First-principles data

* SrTi2Bi2O (001) in No. 123, slab: large: RPBE adsorption energy of OH by RPBE -1.64 eV